ordered Hg$_{0.5}$Cd$_{0.5}$P$_{4}$ (No. 2) by r²SCAN => ρ 4.41 g/cm3, crystal binding energy relative to isolated atoms 2.92 eV/atom
NaSbSe2 (P21/c) by r²SCAN => ρ 4.62 g/cm3, E$_{compound}$ − E$_{competing}$ phases -54 meV per atom, crystal binding energy relative to isolated atoms 2.92 eV/atom [experiment: NaSbSe2 (β, NaCl type, high-temperature modification, Fm-3m): density = 4.68 g/cm³ (directly measured, not X-ray density)]
Y$_{6}$PtI$_{10}$ (No. 2), spin polarization neglected by r2SCAN+rVV10 => ρ 5.28 g/cm3, crystal binding energy relative to isolated atoms 4.24 eV/atom
BeF$_{2}$ (No. 119) by r²SCAN => ρ 1.41 g/cm3, E$_{compound}$ − E$_{competing}$ phases 26 meV per atom, crystal binding energy relative to isolated atoms 5.33 eV/atom [experiment: BeF2 (amorphous): density = 1.986 g/cm³ (298 K); BeF2 (phase not stated): cohesive energy = 5.187 eV per atom]
SrBe$_{2}$(PO$_{4}$)$_{2}$ (No. 14) by r²SCAN => ρ 3.24 g/cm3, E$_{compound}$ − E$_{competing}$ phases -65 meV per atom, crystal binding energy relative to isolated atoms 5.92 eV/atom [experiment: density = 3.244 g/cm³ (strontiohurlbutite, calculated from X-ray cell, X-ray diffraction)]
FeScO$_{2}$(OH)$_{2}$ (No. 9) by r2SCAN+U => ρ 3.89 g/cm3
MnO (No. 160) by r2SCAN+U => ρ 4.57 g/cm3 [experiment: MnO (cubic, Fm-3m): density = 5.37 g/cm³ (298 K)]
KBF4 (P3121) by r²SCAN => ρ 2.29 g/cm3, crystal binding energy relative to isolated atoms 4.99 eV/atom [experiment: KBF4 (Pnma): density = 2.5 g/cm³ (printed as relative density)]
LiPd$_{2}$B$_{2}$ (No. 139) by r²SCAN => ρ 7.03 g/cm3, E$_{compound}$ − E$_{competing}$ phases 129 meV per atom, crystal binding energy relative to isolated atoms 4.64 eV/atom, N(E$_{F}$) 0.26 per eV per atom
Cs3Lu2Zn2Cl13 (C2) by r2SCAN+rVV10 => ρ 3.91 g/cm3, E$_{compound}$ − E$_{competing}$ phases 15 meV per atom, crystal binding energy relative to isolated atoms 3.83 eV/atom
Na$_{2}$CuNiO$_{4}$ (No. 10) by r2SCAN+U => ρ 4.63 g/cm3
SrPd (No. 62) by r²SCAN => ρ 5.93 g/cm3, E$_{compound}$ − E$_{competing}$ phases 8 meV per atom, crystal binding energy relative to isolated atoms 3.54 eV/atom, N(E$_{F}$) 0.16 per eV per atom